Relaxed structures from a DFT study of interstitial O near the interface of amorphous HfO2 on amorphous InGa3Zn2O8

They can include metastable forms and reference structures, such as a clean host or a free molecule. Learned potentials proposed many of the starting structures, and made any amorphous part.

A periodic cell (Ga60Hf80In20O321Zn40, charge -2), relaxed in HSE06:
521
Lattice="11 11 0 -11 11 0 0 0 25.96" pbc="T T T"
O 6.195 8.375 0.048
O -2.697 12.492 0
Ga 0.942 16.068 0.045
Ga 0.86 4.705 0.162
Ga -9.165 9.391 0.417
O 0.64 12.405 0.383
O 0.529 1.241 0.523
Ga 1.771 9.317 0.557
O 4.483 5.702 0.702
O -6.376 11.02 0.68
O 4.149 10.975 0.685
O 4.516 16.762 0.703
O -0.535 17.117 0.768
O -0.727 5.761 0.923
O 0.452 8.058 0.868
O 3.401 8.419 0.892
O -7.426 8.541 0.929
Zn 4.735 12.895 0.916
Zn -6.133 12.919 1.041
In -1.259 2.356 1.09
In -1.2 13.555 1.131
O 0.02 19.583 1.136
O -3.219 9.949 1.232
O 7.623 9.942 1.326
O 1.815 5.473 1.625
O -3.791 5.774 1.645
O 1.841 16.579 1.636
Zn -3.904 7.889 1.696
Zn -3.621 11.835 1.679
Zn 7.231 11.859 1.703
O -3.851 16.851 1.74
Zn 6.945 7.949 1.83
In -1.195 9.793 1.81
O 1.034 10.371 1.929
In 9.588 9.752 2.015
O -9.375 10.408 1.986
Zn -5.33 15.591 2.031
Zn 5.685 15.565 2.038
Ga -6.384 9.78 2.077
Ga 4.428 9.767 2.098
Ga 1.401 12.302 2.123
O 6.176 13.6 2.142
Ga 0.501 6.72 2.242
Ga -9.513 12.265 2.166
O -7.761 13.025 2.223
O 3.138 13.064 2.161
O -4.753 13.704 2.187
Ga 0.482 17.903 2.192
O -1.993 7.746 2.333
O 0.66 3.013 2.418
In 3.43 6.744 2.398
O 0.582 14.027 2.43
In 3.507 17.777 2.383
O -2.079 3.666 2.545
Ga -2.101 5.557 2.509
O 9.291 11.833 2.507
O -1.625 11.889 2.469
O -2.049 14.833 2.614
Zn 2.56 14.899 2.64
O -2.232 18.725 2.557
Zn 2.633 3.828 2.716
Ga -2.201 16.721 2.705
O -5.681 8.034 2.834
O 5.14 8.07 2.88
O 5.724 11.042 2.99
O -5.065 11.11 2.98
O 1.801 18.871 3.044
O 1.701 7.819 3.136
O 4.216 15.915 3.342
O 4.209 4.951 3.38
O -0.41 5.755 3.534
O 3.303 10.166 3.5
O -0.411 16.867 3.459
Zn -3.441 13.949 3.623
Zn 7.531 13.863 3.604
Ga 1.475 9.636 3.72
Ga -9.148 9.657 3.681
O -7.314 10.087 3.683
Zn -6.805 12.03 3.72
Zn 4.014 12.042 3.667
Ga 0.173 4.042 3.888
Ga 0.109 15.134 3.858
O -0.714 9.628 3.96
O -9.819 11.704 4.098
O 1.164 11.752 4.071
O -0.989 20.68 4.121
O -2.816 6.012 4.271
In -1.984 7.936 4.461
Ga -4.206 10.654 4.501
Ga 6.677 10.675 4.496
In -0.91 11.818 4.476
In 10.069 11.781 4.524
O 1.854 15.329 4.541
O -2.749 16.987 4.516
O 1.894 4.278 4.596
Ga -5.572 7.896 4.691
Ga 5.304 7.866 4.742
O -3.904 8.89 4.743
In -2.141 18.998 4.656
O 6.927 8.902 4.788
O 3.444 6.925 4.921
O 3.484 17.917 4.876
O -0.744 2.94 5.042
O -2.938 11.962 4.99
O 7.982 11.972 4.962
O -0.756 13.998 5.035
O 6.597 14.56 5.09
Ga 3.44 16.066 5.114
Ga 3.45 5.073 5.169
O -4.387 14.539 5.156
O -7.304 12.967 5.277
O 3.666 12.982 5.258
Ga -3.8 5.192 5.539
O 1.61 20.255 5.508
O 1.556 9.296 5.58
O 5.857 6.444 5.747
O -5.093 6.458 5.703
Ga -3.846 16.169 5.673
O -5.127 11.263 5.98
O 5.823 11.283 6.008
In -9.098 12.284 6.001
In 1.884 12.285 5.995
Ga 2.762 19.016 6.133
Ga 2.697 8.04 6.152
Zn -5.952 13.902 6.206
Zn 5.058 13.906 6.159
O -1.301 7.889 6.427
O -6.436 8.69 6.358
O 4.497 8.71 6.389
O -1.308 18.928 6.544
O -0.194 0.343 6.578
Zn -0.056 9.342 6.649
O -0.214 11.346 6.55
Zn -0.001 20.348 6.589
Ga -0.572 3.386 6.809
O 4.067 4.543 6.845
Ga -3.546 12.134 6.774
Ga 7.438 12.122 6.778
Ga -0.576 14.414 6.8
O 4.056 15.542 6.802
Ga -6.277 10.389 7.081
Ga 4.698 10.404 7.124
O 1.052 2.663 7.312
O -0.491 5.134 7.292
O -3.077 5.187 7.265
O 1.03 13.656 7.314
O -0.495 16.152 7.318
Zn -5.352 7.245 7.397
Zn 5.607 7.278 7.43
O -7.999 11.003 7.365
O 2.984 11.035 7.373
O -3.104 16.197 7.383
O -1.918 2.317 7.597
Ga -1.902 6.611 7.604
O -4.688 13.328 7.606
O -1.924 13.344 7.599
O 6.311 13.341 7.592
O 1.991 7.428 7.719
Ga -1.892 17.603 7.664
O 2.017 18.444 7.707
O -2.71 10.781 7.809
O 8.282 10.775 7.808
O -3.611 7.65 8.228
Ga 9.917 11.612 8.226
Ga -1.091 11.652 8.196
Zn 0.893 5.884 8.274
O 7.354 7.662 8.254
Zn 0.896 16.917 8.287
O 0.362 9.826 8.647
O -5.245 10.388 8.591
O 5.742 10.402 8.622
In -3.318 3.617 8.692
In -3.332 14.599 8.746
Ga 4.204 15.684 8.728
O 0.375 20.831 8.653
Ga 4.191 4.681 8.781
Ga -3.576 9.419 8.841
O -6.479 6.672 8.868
O 4.513 6.67 8.908
Ga 7.422 9.432 8.863
Ga -8.83 10.363 8.888
Ga 2.156 10.355 8.873
Zn 1.729 2.668 9.034
Zn 1.769 13.674 9.011
O -7.262 13.888 9.138
O 3.756 13.899 9.142
O -0.828 6.902 9.203
Zn -5.509 12.493 9.172
Zn 5.478 12.565 9.204
O -0.823 17.897 9.247
Ga 2.815 7.403 9.437
Ga 2.831 18.407 9.437
O 3.419 9.194 9.541
O 5.989 15.652 9.527
O 2.333 5.477 9.59
O -7.576 9.195 9.575
O -5.024 15.64 9.586
O 2.351 16.485 9.592
Ga -0.308 8.694 9.991
O -9.064 11.796 9.974
O 1.933 11.787 9.96
O -1.097 12.008 10.032
Ga -0.297 19.72 10.014
O -2.08 9.331 10.118
O 8.926 9.339 10.126
O 9.919 11.991 10.059
O -3.836 13.047 10.129
O 7.175 13.078 10.139
In -4.694 6.642 10.164
In 6.33 6.652 10.166
O -2.155 4.178 10.436
O -4.604 8.827 10.469
O 6.412 8.858 10.493
O -2.185 15.165 10.52
O 1.312 7.85 10.586
Ga 4.835 9.898 10.635
O 1.318 18.86 10.596
Ga -1.461 5.87 10.676
Ga -6.16 9.883 10.66
O -6.186 11.698 10.75
Ga -1.469 16.875 10.716
O 1.091 3.175 10.772
O 4.806 11.716 10.77
O 1.134 14.16 10.761
Ga -2.691 11.914 11.002
Ga 8.326 11.962 11.033
Zn 0.479 11.447 11.132
In -7.656 13.05 11.149
O -2.875 6.864 11.155
Zn -10.493 11.479 11.199
In 3.295 13.013 11.188
O -2.867 17.883 11.184
Ga 1.814 4.849 11.399
Ga 1.844 15.836 11.391
Zn 7.317 14.504 11.623
O 3.496 4.066 11.677
O -0.05 5.353 11.706
Ga -3.074 8.8 11.666
Ga 7.938 8.841 11.684
Zn -3.772 14.439 11.667
O 3.522 15.021 11.704
O -0.031 16.317 11.678
O -5.927 6.657 11.846
O 0.06 9.609 11.829
O 5.175 6.618 11.881
O 0.061 20.627 11.862
In -0.706 14.135 12.027
In -0.652 3.13 12.126
O -3.337 10.672 12.182
O 7.721 10.72 12.242
O 4.451 9.327 12.324
O -6.498 9.385 12.381
Ga 4.754 5.021 12.536
Ga 1.121 8.063 12.475
O -2.608 13.054 12.508
O 8.443 13.115 12.528
Ga 4.748 16.036 12.517
Ga 1.11 19.056 12.484
O 2.077 6.359 12.805
O 0.02 12.289 12.825
O 2.079 17.319 12.788
O 0.112 1.295 12.934
O -8.102 12.045 12.885
O 2.846 11.976 12.921
O -4.97 14.827 13.044
O 6.255 15.138 13.009
Zn -5.325 8.055 13.147
Zn 5.675 8.057 13.15
O 1.257 3.776 13.353
O -0.418 7.445 13.414
O -3.419 8.233 13.356
O 7.576 8.281 13.367
O 1.23 14.719 13.356
O -0.428 18.407 13.375
Zn -0.626 10.416 13.454
Zn 10.358 10.451 13.502
Zn 3.455 10.217 13.597
Zn -7.597 10.27 13.572
O -1.374 15.224 13.742
O -1.3 4.23 13.835
Hf 0.235 5.56 13.891
Hf 0.199 16.516 13.853
O 2.083 8.646 14.029
O 2.131 19.623 14.01
Hf 1.782 2.063 14.145
Hf -3.58 11.8 14.06
Hf 7.46 11.821 14.149
Hf 1.596 12.956 14.104
O 4.274 5.31 14.33
O 4.265 16.214 14.346
Zn -2.039 7.537 14.513
Zn -2.084 18.5 14.504
Hf 3.155 17.903 14.649
Hf 3.153 6.95 14.677
O -2.092 10.681 14.705
O 8.882 10.673 14.82
O 5.789 13.075 14.758
O -6.046 7.831 14.932
O 4.875 7.99 14.915
O -5.271 12.823 14.871
O 0.449 10.724 15.07
Hf -5.656 14.793 15.143
Hf 5.712 15.046 15.089
O -4.782 10.43 15.21
O 6.077 10.641 15.235
O 0.344 21.521 15.162
O -2.507 13.122 15.294
O 1.623 16.701 15.32
O 1.648 5.724 15.366
O -7.9 10.801 15.414
O 8.611 13.126 15.4
O -7.787 13.906 15.387
O 3.231 10.641 15.474
O 3.068 13.521 15.477
O -3.924 15.888 15.554
O -1.004 16.931 15.567
O -3.681 5.05 15.669
O -0.904 5.95 15.652
Hf -2.083 15.134 15.707
Hf -1.852 4.104 15.842
O 0.482 13.098 15.786
O 0.734 1.914 15.859
Hf 1.554 9.45 16.14
Hf -1.078 11.853 16.092
Hf 4.557 12.012 16.07
O -3.095 18.819 16.127
O -2.918 7.89 16.165
Hf -9.406 9.419 16.168
Hf 10.023 11.79 16.217
Hf -4.763 8.696 16.343
Hf -6.207 11.549 16.274
Hf 6.129 8.844 16.373
O 2.763 18.67 16.53
O 2.703 7.697 16.586
O -0.014 19.058 16.717
O -0.006 8.123 16.771
O 0.004 3.996 16.991
O -0.074 15.109 17
Hf 1.986 3.043 17.134
Hf 0.677 6.206 17.105
Hf 1.803 13.983 17.149
O -5.67 14.979 17.14
O 5.38 14.98 17.077
Hf 0.643 17.146 17.057
O -6.21 9.716 17.435
O 5.443 7.192 17.525
O -1.032 10.412 17.534
O -5.435 7.129 17.58
O 10.007 10.32 17.609
O 5.866 12.227 17.574
O -4.866 12.156 17.674
O -7.373 12.761 17.736
O -2.584 15.354 17.666
Hf -1.905 19.464 17.695
O -2.504 4.166 17.758
Hf -1.879 8.49 17.831
O 7.399 9.643 17.82
O 4.846 9.701 17.847
O -1.488 12.903 17.84
Hf -4.216 16.62 17.794
Hf -4.091 5.501 17.877
O -8.919 10.101 17.927
O 2.071 10.152 17.857
O 3.421 12.852 17.866
O -1.326 1.683 18.023
O 2.203 4.871 17.999
O -3.625 9.562 18.013
O 2.141 15.811 17.981
Hf -7.226 7.971 18.356
Hf 3.646 8.047 18.434
O 0.98 12.78 18.591
O 1.313 1.98 18.668
O -2.733 6.759 18.705
O -2.789 17.888 18.706
Hf -5.658 13.794 18.821
Hf 5.192 13.839 18.824
Hf -0.824 3.477 18.926
O -0.221 5.656 18.901
Hf -0.972 14.728 18.86
O -0.254 16.807 18.895
O 1.754 18.451 18.86
O 1.637 7.462 18.97
Hf 6.216 10.887 19.085
Hf -0.855 11.544 19.21
Hf -4.402 11.011 19.328
Hf 2.589 11.494 19.325
Hf -8.288 11.564 19.265
O -4.899 15.762 19.441
Hf 9.931 11.114 19.515
O 6.156 15.661 19.505
O -0.816 19.55 19.524
O -0.869 8.325 19.589
O 3.865 17.335 19.606
O 3.842 6.454 19.679
O 6.805 13.098 19.771
Hf 1.79 5.579 19.931
O -6.282 11.908 19.921
O -3.996 13.119 19.852
Hf 1.784 16.613 19.949
O -7.531 9.302 19.954
O 8.015 10.818 20.006
O 4.524 11.946 19.972
O 3.15 9.397 20.07
O -2.497 10.812 20.148
O 0.742 10.744 20.157
O -10.122 10.762 20.179
O -2.145 15.618 20.214
O -2.061 4.374 20.294
O 0.711 14.931 20.319
Hf 1.178 19.75 20.302
O 0.761 3.862 20.398
O -6.782 14.416 20.409
O 4.099 14.476 20.425
Hf -1.526 17.613 20.441
O -0.993 1.907 20.479
Hf -1.513 6.371 20.46
Hf 0.935 8.733 20.523
O -1.183 13.168 20.455
O 5.882 9.68 20.806
O -4.731 9.753 20.922
O 2.268 12.622 21.142
Hf 4.778 5.324 21.181
O -8.502 12.504 21.161
Hf 7.472 14.3 21.219
Hf 4.669 16.351 21.248
O 0.491 17.928 21.165
O 0.415 6.696 21.268
O -2.857 7.616 21.346
Hf -3.296 14.332 21.314
O -2.948 18.81 21.339
Hf 0.687 2.178 21.514
O 9.759 10.116 21.567
Hf 0.487 13.356 21.587
O 2.685 5.554 21.738
Hf -6.531 9.097 21.845
Hf -2.762 9.567 21.805
Hf 7.704 9.74 21.753
O 2.649 16.759 21.765
Hf 4.232 8.988 21.884
O -4.416 4.924 22.017
O -5.692 7.217 21.988
O 5.25 7.18 22.029
O -0.608 9.396 21.965
Hf -6.686 13.033 22.016
Hf 4.126 13.001 21.992
O -4.321 15.965 21.977
O 2.347 19.634 22.047
O 2.236 8.359 22.139
O -1.858 16.78 22.38
O -1.865 5.631 22.54
O 4.136 10.932 22.521
O -6.564 11.005 22.515
O 6.14 13.122 22.465
O -4.678 13.221 22.522
O -2.353 2.732 22.804
O 4.176 14.942 22.865
O -6.68 15.01 22.879
Hf -3.743 6.659 22.976
O -2.217 13.918 22.967
Hf -3.728 17.719 22.95
O 0.571 3.298 23.14
Hf 1.608 6.659 23.078
O 0.474 14.541 23.146
Hf 1.679 18.072 23.163
O 0.434 0.825 23.278
O 0.415 11.977 23.267
O -3.821 8.723 23.404
Hf 10.21 10.295 23.447
O 8.213 10.984 23.437
O -0.131 19.405 23.373
O 7.032 8.735 23.488
O -2.212 10.681 23.476
Hf -1.249 4.151 23.758
Hf -0.21 10.113 23.782
Hf -1.313 15.579 23.899
O 0.389 8.111 23.996
O 4.164 8.9 24.031
O -6.726 8.997 24.014
O 3.113 12.709 24.039
O -7.65 12.789 23.956
O 3.275 17.328 24.244
Hf 7.125 13.1 24.315
O 0.332 16.906 24.306
O 3.088 6.255 24.401
Hf -3.784 13.302 24.432
O 0.3 5.676 24.494
O -5.162 5.959 24.473
O 5.843 5.994 24.478
Hf 3.845 10.856 24.559
Hf -6.825 10.957 24.571
O -4.704 11.353 24.659
Hf 1.236 13.292 24.677
Hf 4.188 15.506 24.743
O -2.38 17.652 24.663
Hf 1.402 1.867 24.772
Hf 4.125 4.391 24.784
O -2.586 6.757 24.775
O 5.917 11.319 24.757
O -2.914 3.864 24.936
O 1.817 10.241 24.945
O -2.947 15.073 25.032
Hf -3.418 9.869 25.085
O 9.408 9.503 25.227
Hf 7.359 9.939 25.17
O -8.768 10.818 25.184
O 1.499 18.992 25.186
Hf 4.599 7.401 25.308
Hf -6.4 7.487 25.34
Hf -0.605 18.657 25.269
Hf -0.79 7.272 25.382
O -5.515 14.013 25.418
O 5.456 14.001 25.361
O 2.355 14.914 25.43
O -0.303 3.349 25.496
O 2.345 3.661 25.514
O -1.319 9.388 25.479
O -0.285 14.658 25.556
Zn -3.713 5.404 25.736
Zn -3.673 16.662 25.813
O -4.695 8.38 25.908
O 8.146 12.265 25.906
